First-principles data

DFT-PBEsol predicts that a neutral scandium-on-aluminum antisite defect (ScAl) in Al1 Pt3 Sc2 (R-3m, no. 166) (24-atom supercell, referenced to the pure elements) has a ΔE_f of 0.7 eV.
DFT (LDA) gives a neutral sulfur-on-selenium antisite defect (SSe) in ordered PbS0.75Se0.25 (Pmmm, no. 47) (32-atom supercell, referenced to the pure elements) (remark: doubtful: it includes the strain energy of another functional's geometry) a ΔE_f of -0.1 eV.
BEEF-vdW gives a neutral missing phosphorus atom (VP) (site 1 of 4) in Ga6 In1 P7 (Imm2, no. 44) (28-atom supercell, referenced to the pure elements) (remark: doubtful: it includes the strain energy of another functional's geometry) a ΔE_f of 3.0 eV.
MACE-MPA-0+D3(BJ) (machine-learned potential) predicts that a neutral S vacancy (site 2 of 3) in HfSn3S7Se (R3m) (24-atom cell, from the pure elements) has a ΔE_f of 1.8 eV.
DFT-r2SCAN gives a neutral missing lanthanum atom (VLa) in Ag1 Ba1 La1 S3 (P21/m, no. 11) (24-atom supercell, referenced to the pure elements) a ΔE_f of 8.9 eV.
DFT-r2SCAN gives a neutral Zn vacancy (site 1 of 3) in Ba2AgZn4Ge3 (P-4m2) (40-atom cell, from the pure elements) a ΔE_f of 1.0 eV.
SevenNet-0 (machine-learned potential) gives a neutral interstitial hydrogen atom (H_i) in seligmannite (CuPbAsS3) (24-atom supercell, referenced to the pure elements) a ΔE_f of 0.3 eV.
DFT-PBEsol predicts that a neutral N vacancy in Hf4ZrTiN6 (P3) (36-atom cell, from the pure elements) has a ΔE_f of 3.4 eV.
DFT-PBEsol predicts that a neutral scandium-on-indium antisite defect (ScIn) in In2 Pd2 Sc1 (P-3m1, no. 164) (30-atom supercell, referenced to the pure elements) has a ΔE_f of -0.2 eV.
MS0 gives the neutral aluminum self-interstitial (Al_i) in Al1 As1 In3 Sb3 (C2, no. 5) (48-atom supercell, referenced to the pure elements) (remark: doubtful: it includes the strain energy of another functional's geometry) a ΔE_f of 1.9 eV.
PET-MAD-S 1.6 (machine-learned potential) predicts that a neutral titanium-on-silver antisite defect (TiAg) in Ag1 N1 Ti2 Zr1 (P4/mmm, no. 123) (30-atom supercell, referenced to the pure elements) has a ΔE_f of -0.5 eV.
DFT-r2SCAN gives a neutral missing selenium atom (VSe) (site 1 of 3) in Sc6 Se5 Zn1 (C2/m, no. 12) (36-atom supercell, referenced to the pure elements) a ΔE_f of 4.5 eV.
rSCAN predicts that a neutral B interstitial in NbCrN (P4/nmm) (24-atom cell, from the pure elements) (remark: doubtful: it includes the strain energy of another functional's geometry) has a ΔE_f of 1.7 eV.
DFT-r2SCAN predicts that a neutral C interstitial in Pd5CuSe8 (I-4m2) (28-atom cell, from the pure elements) has a ΔE_f of 3.5 eV.
SevenNet-0 (machine-learned potential) predicts that a neutral missing molybdenum atom (VMo) in Be12 Mo1 (I4/mmm, no. 139) (molybdenum-rich, 52 atoms/cell) has a ΔE_f of 3.3 eV.
DFT (LDA) predicts that a neutral missing indium atom (VIn) (site 1 of 3) in As1 Ga5 In3 P7 (Pmm2, no. 25) (32-atom supercell, referenced to the pure elements) (remark: doubtful: it includes the strain energy of another functional's geometry) has a ΔE_f of 4.2 eV.
DFT-HSE06 predicts that a neutral Y-on-Sb antisite (site 2 of 3) in Y6AsSb5 (C2/m) (36-atom cell, from the pure elements) (remark: doubtful: it includes the strain energy of another functional's geometry) has a ΔE_f of 4.9 eV.
DFT-r2SCAN predicts that a neutral chromium-on-titanium antisite defect (CrTi) in Cr2 O4 Ti1 (Fddd, no. 70) (28-atom supercell, referenced to the pure elements) has a ΔE_f of 3.8 eV.
DFT-PBEsol gives a neutral missing tin atom (VSn) in Se3 Sn2 Sr1 (P-3m1, no. 164) (24-atom supercell, referenced to the pure elements) a ΔE_f of 1.5 eV.
DFT-r2SCAN predicts that a neutral Mg-on-Cd antisite in MgCdTe2 (C2/m) (48-atom cell, from the pure elements) has a ΔE_f of -1.2 eV.
PET-OMat-S+D3(BJ) (machine-learned potential) gives a neutral Zn vacancy in MgCd2ZnO4 (P1) (32-atom cell, from the pure elements) a ΔE_f of 6.0 eV.
SevenNet-l3i5 (machine-learned potential) predicts that a neutral missing oxygen atom (VO) (site 2 of 10) in hilgardite-1A (Ca2H2B5O10Cl) (P1, no. 1) (40-atom supercell, referenced to the pure elements) has a ΔE_f of 6.1 eV.
DFT-r2SCAN gives a neutral missing manganese atom (VMn) in Mn1 O4 Ti1 (Cccm, no. 66) (36-atom supercell, referenced to the pure elements) a ΔE_f of 9.4 eV.
PET-OMAD-S (machine-learned potential) gives a neutral tellurium-on-zinc antisite defect (TeZn) in Be1 Cd1 Te3 Zn1 (P3m1, no. 156) (24-atom supercell, referenced to the pure elements) a ΔE_f of 2.7 eV.